Simulation summary

With r2SCAN+SOC, we obtain for NbSSe3Ta (space group P3m1, trigonal) a density of states within about 0.2 eV of the Fermi level of 0.797 states/eV per atom. Calculations on Hf2Zn2Sn (space group Cmmm) with DFT-PBEsol yield a density of states within about 0.2 eV of the Fermi level of 0.444 states/eV per atom, a shear modulus (Hill average) of 66.64 GPa, a Young's modulus (Hill average) of 168.9 GPa, a Drude plasma energy (mean over directions) of 3.655 eV, a resistivity times mean free path, ρλ (mean over directions) of 17.44 10⁻¹⁶ Ω m² and a Poisson's ratio (Hill average) of 0.267. With rev-vdW-DF2, we obtain for HfTaW3 (space group I4mm, tetragonal) a density of states within about 0.2 eV of the Fermi level of 0.868 states/eV per atom. Calculations on Hf3TaN4 (space group Pmm2) (+1.5% uniaxial strain along [100]) with TASK yield a density of states within about 0.2 eV of the Fermi level of 0.287 states/eV per atom. Calculations on Al3CaFe2 (space group P4/mmm, tetragonal) with HISS yield a density of states within about 0.2 eV of the Fermi level of 0.205 states/eV per atom, a spin polarisation near the Fermi level of 7.83 %, a shear modulus (Hill average) of 54.88 GPa, a Young's modulus (Hill average) of 131.5 GPa, an elastic constant C11 of 116.2 GPa and an elastic constant C12 of 65.78 GPa. Calculations on Bi4GaIn3 (space group I-42m, tetragonal) (constrained to the In3GaSb4 lattice) with DFT-HSE06 yield a density of states within about 0.2 eV of the Fermi level of 0.013 states/eV per atom. Calculations on Ag3BaLu2 (space group P4/mmm, tetragonal) with vdW-DF2 yield a density of states within about 0.2 eV of the Fermi level of 0.718 states/eV per atom. With BEEF-vdW, we obtain for FePd5Ru2 (space group I4/mmm, tetragonal) (remark: not the ground state) a density of states within about 0.2 eV of the Fermi level of 1.406 states/eV per atom, a spin polarisation near the Fermi level of -5.91 % and a largest spin moment on one atom of 3.287 μB.